Calculated properties

Formula & Case & Functional & Charge-state transition level (0/−1) referenced to the VBM [eV] & Rate of change with pressure of E_T − E_V for the (0/-1) level [meV/GPa] & Pressure coefficient of the depth of the (0/-1) charge transition level below the conduction band edge [meV/GPa] \\
\hline
cubic diamond (carbon) & pair made of a Be substitutional and a H interstitial, charge-state-specific ground-state geometry & DD-r2SCAN & 0.91 & -2 & 8 \\